At the DFT-r2SCAN level, CaRh6SiAs3 (P-6m2) shows a plasma frequency of 3.20 eV, a rms Fermi velocity of 3.61 ×10⁵ m/s, a resistivity times mean free path of 18.2 ×10⁻¹⁶ Ω m², a lowest plasma frequency of 2.91 eV, a highest plasma frequency of 3.34 eV and a resistivity times mean free path along best axis of 16.9 ×10⁻¹⁶ Ω m².
According to DFT-r2SCAN, SrGaGe (P-6m2, #187) has a plasma frequency of 4.51 eV, a rms Fermi velocity of 7.53 ×10⁵ m/s, a resistivity times mean free path of 18.7 ×10⁻¹⁶ Ω m², a lowest plasma frequency of 3.15 eV, a highest plasma frequency of 5.06 eV and a resistivity times mean free path along best axis of 15.2 ×10⁻¹⁶ Ω m².
At the DFT-r2SCAN level, Sc2Pd6Ga (R-3m, #166) shows a plasma frequency of 4.53 eV, a rms Fermi velocity of 6.64 ×10⁵ m/s, a resistivity times mean free path of 16.5 ×10⁻¹⁶ Ω m², a lowest plasma frequency of 3.50 eV, a highest plasma frequency of 6.08 eV and a resistivity times mean free path along best axis of 9.36 ×10⁻¹⁶ Ω m².
According to DFT-r2SCAN, MnRuZn2 (I4/mmm, #139) has a plasma frequency of 5.37 eV, a rms Fermi velocity of 6.73 ×10⁵ m/s, a resistivity times mean free path of 12.1 ×10⁻¹⁶ Ω m², a lowest plasma frequency of 5.14 eV, a highest plasma frequency of 5.80 eV and a resistivity times mean free path along best axis of 11.0 ×10⁻¹⁶ Ω m².
According to DFT-r2SCAN, Sc4Rh2Cu (R-3m) has a plasma frequency of 4.05 eV, a rms Fermi velocity of 4.36 ×10⁵ m/s, a resistivity times mean free path of 13.6 ×10⁻¹⁶ Ω m², a lowest plasma frequency of 3.87 eV, a highest plasma frequency of 4.13 eV and a resistivity times mean free path along best axis of 13.1 ×10⁻¹⁶ Ω m².
According to DFT-r2SCAN, Mg3RhAl3Si2 (P-62m, #189) has a plasma frequency of 5.27 eV, a rms Fermi velocity of 6.65 ×10⁵ m/s, a resistivity times mean free path of 12.6 ×10⁻¹⁶ Ω m², a lowest plasma frequency of 5.17 eV, a highest plasma frequency of 5.46 eV and a resistivity times mean free path along best axis of 12.3 ×10⁻¹⁶ Ω m².
According to DFT-r2SCAN, Ca2RhPd3Sn4 (P-4m2, #115) has a plasma frequency of 4.43 eV, a rms Fermi velocity of 5.57 ×10⁵ m/s, a resistivity times mean free path of 15.3 ×10⁻¹⁶ Ω m², a lowest plasma frequency of 2.27 eV, a highest plasma frequency of 5.18 eV and a resistivity times mean free path along best axis of 11.2 ×10⁻¹⁶ Ω m².
According to r2SCAN+rVV10, Ba2AlSb2 (Ibam, #72) has a plasma frequency of 2.28 eV, a rms Fermi velocity of 3.57 ×10⁵ m/s, a resistivity times mean free path of 36.5 ×10⁻¹⁶ Ω m², a lowest plasma frequency of 2.03 eV, a highest plasma frequency of 2.61 eV and a resistivity times mean free path along best axis of 34.2 ×10⁻¹⁶ Ω m².
According to DFT-r2SCAN, ScNb2Pt9 (P4/mmm, #123) has a plasma frequency of 2.55 eV, a rms Fermi velocity of 2.46 ×10⁵ m/s, a resistivity times mean free path of 20.9 ×10⁻¹⁶ Ω m², a lowest plasma frequency of 1.60 eV, a highest plasma frequency of 2.92 eV and a resistivity times mean free path along best axis of 15.9 ×10⁻¹⁶ Ω m².
At the DFT-r2SCAN level, Pt5CdSb (P4/mmm, #123) shows a plasma frequency of 4.81 eV, a rms Fermi velocity of 6.45 ×10⁵ m/s, a resistivity times mean free path of 15.0 ×10⁻¹⁶ Ω m², a lowest plasma frequency of 4.70 eV, a highest plasma frequency of 5.01 eV and a resistivity times mean free path along best axis of 14.9 ×10⁻¹⁶ Ω m².
According to DFT-r2SCAN, Ag13In5 (Pm, #6) has a plasma frequency of 5.82 eV, a rms Fermi velocity of 10.3 ×10⁵ m/s, a resistivity times mean free path of 15.9 ×10⁻¹⁶ Ω m², a lowest plasma frequency of 5.57 eV, a highest plasma frequency of 6.02 eV and a resistivity times mean free path along best axis of 15.6 ×10⁻¹⁶ Ω m².
According to DFT-r2SCAN, MnNiRh3 (Pnma) has a plasma frequency of 2.97 eV, a rms Fermi velocity of 2.00 ×10⁵ m/s, a resistivity times mean free path of 12.5 ×10⁻¹⁶ Ω m², a lowest plasma frequency of 1.78 eV, a highest plasma frequency of 3.76 eV and a resistivity times mean free path along best axis of 8.32 ×10⁻¹⁶ Ω m².
According to DFT-r2SCAN, SrNbRuAs2 (I-4m2, #119) has a plasma frequency of 2.66 eV, a rms Fermi velocity of 3.60 ×10⁵ m/s, a resistivity times mean free path of 26.4 ×10⁻¹⁶ Ω m², a lowest plasma frequency of 1.05 eV, a highest plasma frequency of 3.17 eV and a resistivity times mean free path along best axis of 18.9 ×10⁻¹⁶ Ω m².
At the DFT-r2SCAN level, Fe2SnP (Pmmn, #59) shows a plasma frequency of 2.97 eV, a rms Fermi velocity of 3.22 ×10⁵ m/s, a resistivity times mean free path of 19.7 ×10⁻¹⁶ Ω m², a lowest plasma frequency of 2.33 eV, a highest plasma frequency of 3.70 eV and a resistivity times mean free path along best axis of 13.1 ×10⁻¹⁶ Ω m².
At the DFT-r2SCAN level, LiSr2Ge3 (Fmmm, #69) shows a plasma frequency of 1.32 eV, a rms Fermi velocity of 3.05 ×10⁵ m/s, a resistivity times mean free path of 92.5 ×10⁻¹⁶ Ω m², a lowest plasma frequency of 1.12 eV, a highest plasma frequency of 1.63 eV and a resistivity times mean free path along best axis of 61.1 ×10⁻¹⁶ Ω m².
At the DFT-r2SCAN level, La12Ni5Bi (Immm, #71) shows a plasma frequency of 1.97 eV, a rms Fermi velocity of 2.16 ×10⁵ m/s, a resistivity times mean free path of 29.4 ×10⁻¹⁶ Ω m², a lowest plasma frequency of 1.80 eV, a highest plasma frequency of 2.07 eV and a resistivity times mean free path along best axis of 25.9 ×10⁻¹⁶ Ω m².
At the DFT-r2SCAN level, Zr8NbBi2 (C2/m, #12) shows a plasma frequency of 2.01 eV, a rms Fermi velocity of 2.07 ×10⁵ m/s, a resistivity times mean free path of 27.2 ×10⁻¹⁶ Ω m², a lowest plasma frequency of 1.73 eV, a highest plasma frequency of 2.28 eV and a resistivity times mean free path along best axis of 21.9 ×10⁻¹⁶ Ω m².
At the DFT-r2SCAN level, Mg2Cu (I4/mcm, #140) shows a plasma frequency of 6.98 eV, a rms Fermi velocity of 10.1 ×10⁵ m/s, a resistivity times mean free path of 10.8 ×10⁻¹⁶ Ω m², a lowest plasma frequency of 6.70 eV, a highest plasma frequency of 7.12 eV and a resistivity times mean free path along best axis of 10.5 ×10⁻¹⁶ Ω m².
According to DFT-r2SCAN, Hf6MnRu5 (Immm, #71) has a plasma frequency of 4.25 eV, a rms Fermi velocity of 7.35 ×10⁵ m/s, a resistivity times mean free path of 21.3 ×10⁻¹⁶ Ω m², a lowest plasma frequency of 4.18 eV, a highest plasma frequency of 4.33 eV and a resistivity times mean free path along best axis of 20.4 ×10⁻¹⁶ Ω m².
According to DFT-r2SCAN, Mg2Pt2Al (Immm, #71) has a plasma frequency of 6.67 eV, a rms Fermi velocity of 10.3 ×10⁵ m/s, a resistivity times mean free path of 11.8 ×10⁻¹⁶ Ω m², a lowest plasma frequency of 4.91 eV, a highest plasma frequency of 8.32 eV and a resistivity times mean free path along best axis of 7.61 ×10⁻¹⁶ Ω m².
At the DFT-r2SCAN level, NbSb2 (I4/mcm, #140) shows a plasma frequency of 3.99 eV, a rms Fermi velocity of 4.64 ×10⁵ m/s, a resistivity times mean free path of 15.5 ×10⁻¹⁶ Ω m², a lowest plasma frequency of 3.57 eV, a highest plasma frequency of 4.71 eV and a resistivity times mean free path along best axis of 10.8 ×10⁻¹⁶ Ω m².
At the DFT-r2SCAN level, Sc8CuGa2 (C2/m, #12) shows a plasma frequency of 1.26 eV, a rms Fermi velocity of 1.45 ×10⁵ m/s, a resistivity times mean free path of 49.2 ×10⁻¹⁶ Ω m², a lowest plasma frequency of 1.00 eV, a highest plasma frequency of 1.51 eV and a resistivity times mean free path along best axis of 32.5 ×10⁻¹⁶ Ω m².
At the DFT-r2SCAN level, CsCu2Se2 (I4/mmm, #139) shows a plasma frequency of 2.46 eV, a rms Fermi velocity of 3.27 ×10⁵ m/s, a resistivity times mean free path of 26.9 ×10⁻¹⁶ Ω m², a lowest plasma frequency of 1.01 eV, a highest plasma frequency of 2.93 eV and a resistivity times mean free path along best axis of 19.2 ×10⁻¹⁶ Ω m².
According to DFT-r2SCAN, MgPd7Cu4 (P-1, #2) has a plasma frequency of 4.15 eV, a rms Fermi velocity of 4.96 ×10⁵ m/s, a resistivity times mean free path of 16.2 ×10⁻¹⁶ Ω m², a lowest plasma frequency of 3.54 eV, a highest plasma frequency of 4.79 eV and a resistivity times mean free path along best axis of 13.2 ×10⁻¹⁶ Ω m².